Simulation summary

* ScTiSbO6 [P-31c], electrons: r2SCAN+SOC thermopower at 600 K for a doping level of 1e+18 cm⁻³ -777 μV K⁻¹, thermopower at 600 K for a doping level of 1e+19 cm⁻³ -578 μV K⁻¹, thermopower at 600 K for a doping level of 1e+20 cm⁻³ -382 μV K⁻¹, thermopower at 600 K for a doping level of 1e+21 cm⁻³ -196 μV K⁻¹
* Ba$_3$ScTe$_5$ [P6$_3$/mcm, no. 193], free holes: HSE06+SOC thermopower at 600 K for a doping level of 1e+18 cm⁻³ 1 μV K⁻¹, thermopower at 600 K for a doping level of 1e+19 cm⁻³ 1 μV K⁻¹, thermopower at 600 K for a doping level of 1e+20 cm⁻³ -1 μV K⁻¹, thermopower at 600 K for a doping level of 1e+21 cm⁻³ -1 μV K⁻¹
* C$_{16}$H$_{16}$I$_2$O$_{14}$Zn$_2$ [C2, no. 5], negative charge carriers (e⁻): r2SCAN+SOC (remark: The electrons are so heavy that they may hop rather than move in bands, which the calculation assumes) thermopower at 600 K for a doping level of 1e+18 cm⁻³ -723 μV K⁻¹, thermopower at 600 K for a doping level of 1e+19 cm⁻³ -525 μV K⁻¹, thermopower at 600 K for a doping level of 1e+20 cm⁻³ -325 μV K⁻¹, thermopower at 600 K for a doping level of 1e+21 cm⁻³ -109 μV K⁻¹
* Cs$_2$Ni$_3$Se$_4$ [Fmmm, no. 69], free holes: r2SCAN+SOC (remark: The undoped crystal's own electrons and holes change the coefficient by 10 μV/K or more up to 10¹⁸ per cm³ at 600 K and up to 10¹⁹ at 900 K, and the second set's often at heavier doping and lower temperature too. Those values, of which some even have their sign reversed, hang on the gap, and on giving electrons and holes the same relaxation time. r2SCAN usually makes a gap too narrow. HSE06 gives these bands a gap of 1.93 eV) thermopower at 600 K for a doping level of 1e+18 cm⁻³ 646 μV K⁻¹, thermopower at 600 K for a doping level of 1e+19 cm⁻³ 509 μV K⁻¹, thermopower at 600 K for a doping level of 1e+20 cm⁻³ 312 μV K⁻¹, thermopower at 600 K for a doping level of 1e+21 cm⁻³ 113 μV K⁻¹
* CuIn$_2$PS$_2$ [I$\bar{4}$m2, no. 119], negative charge carriers (e⁻): r2SCAN+SOC (remark: The undoped crystal's own electrons and holes change the coefficient by 10 μV/K or more up to 10¹⁸ per cm³ at 600 K and up to 10¹⁹ at 900 K, and the second set's often at heavier doping and lower temperature too. Those values hang on the gap, and on giving electrons and holes the same relaxation time. r2SCAN usually makes a gap too narrow. HSE06 gives these bands a gap of 0.97 eV) thermopower at 600 K for a doping level of 1e+18 cm⁻³ -160 μV K⁻¹, thermopower at 600 K for a doping level of 1e+19 cm⁻³ -120 μV K⁻¹, thermopower at 600 K for a doping level of 1e+20 cm⁻³ -49 μV K⁻¹
* Hg4TeSeS2 [I-42m], n-type carriers: r2SCAN+SOC (remark: The undoped crystal's own electrons and holes change the coefficient by 10 μV/K or more up to 10¹⁸ per cm³ at 300 K, up to 10¹⁹ at 600 K and up to 10¹⁹ at 900 K, and the second set's often at heavier doping and lower temperature too. Those values hang on the gap, and on giving electrons and holes the same relaxation time. r2SCAN usually makes a gap too narrow) thermopower at 600 K for a doping level of 1e+18 cm⁻³ -54 μV K⁻¹, thermopower at 600 K for a doping level of 1e+19 cm⁻³ -81 μV K⁻¹, thermopower at 600 K for a doping level of 1e+20 cm⁻³ -47 μV K⁻¹
* CdZn$_4$S$_5$ [P3m1, no. 156], free holes: HSE06+SOC thermopower at 600 K for a doping level of 1e+18 cm⁻³ 579 μV K⁻¹, thermopower at 600 K for a doping level of 1e+19 cm⁻³ 382 μV K⁻¹, thermopower at 600 K for a doping level of 1e+20 cm⁻³ 190 μV K⁻¹, thermopower at 600 K for a doping level of 1e+21 cm⁻³ 63 μV K⁻¹
* Y2SiO5 [Pnma], electrons: HSE06+SOC thermopower at 600 K for a doping level of 1e+18 cm⁻³ -537 μV K⁻¹, thermopower at 600 K for a doping level of 1e+19 cm⁻³ -343 μV K⁻¹, thermopower at 600 K for a doping level of 1e+20 cm⁻³ -178 μV K⁻¹, thermopower at 600 K for a doping level of 1e+21 cm⁻³ -101 μV K⁻¹
* In$_6$TeO$_{12}$ [R$\bar{3}$, no. 148], negative charge carriers (e⁻): HSE06+SOC thermopower at 600 K for a doping level of 1e+18 cm⁻³ -393 μV K⁻¹, thermopower at 600 K for a doping level of 1e+19 cm⁻³ -204 μV K⁻¹, thermopower at 600 K for a doping level of 1e+20 cm⁻³ -65 μV K⁻¹
* half-Heusler MgCuBi [F-43m], holes: HSE06+SOC thermopower at 600 K for a doping level of 1e+18 cm⁻³ -5 μV K⁻¹, thermopower at 600 K for a doping level of 1e+19 cm⁻³ -5 μV K⁻¹, thermopower at 600 K for a doping level of 1e+20 cm⁻³ -5 μV K⁻¹, thermopower at 600 K for a doping level of 1e+21 cm⁻³ -1 μV K⁻¹
* Sr$_3$W$_2$O$_9$ [R$\bar{3}$c, no. 167], free holes: HSE06+SOC thermopower at 600 K for a doping level of 1e+18 cm⁻³ 702 μV K⁻¹, thermopower at 600 K for a doping level of 1e+19 cm⁻³ 504 μV K⁻¹, thermopower at 600 K for a doping level of 1e+20 cm⁻³ 307 μV K⁻¹, thermopower at 600 K for a doping level of 1e+21 cm⁻³ 120 μV K⁻¹
* Pb$_3$TiO$_6$ [Cmc2$_1$, no. 36], free holes: HSE06+SOC thermopower at 600 K for a doping level of 1e+18 cm⁻³ 689 μV K⁻¹, thermopower at 600 K for a doping level of 1e+19 cm⁻³ 490 μV K⁻¹, thermopower at 600 K for a doping level of 1e+20 cm⁻³ 292 μV K⁻¹, thermopower at 600 K for a doping level of 1e+21 cm⁻³ 98 μV K⁻¹